DFT results

Q: What does BEEF-vdW on rev-vdW-DF2 geometries give for an ordered monolayer of the sulfonic acid C4H10O3S (R-SO3H → RSO3* + ½ H2, R = butyl) on clean Ni(111) single-crystal surface (grafting density 3.21 molecules/nm², 1 per simulation cell) (remark: not checked against measurements; uncertain by about 0.2 μB)?
A: The adsorption-induced change in the spin magnetic moment of the ferromagnetic slab is 0.2 μB per molecule.

Task: estimate the optB88-vdW on rev-vdW-DF2 geometries result for an ordered monolayer of the alkyne C20H38 (R-C≡CH → RCC* + ½ H2, R = octadecyl) on clean Co(0001) single-crystal surface (grafting density 3.81 molecules/nm², 1 per simulation cell) (remark: not checked against measurements; uncertain by about 0.2 μB).
Answer: adsorption-induced change in the spin magnetic moment of the ferromagnetic slab -1.9 μB per molecule